Computed values

| crystal | symmetry | theory | remark | total magnetic moment per atom [Bohr magnetons per atom] |
|---|---|---|---|---|
| CeEuAl2O6 | Fm-3m | PBE | - | 0.7 |
| Sr2EuSbO6 | Fm-3m | r2SCAN | the magnetic order is undecided | 0.6 |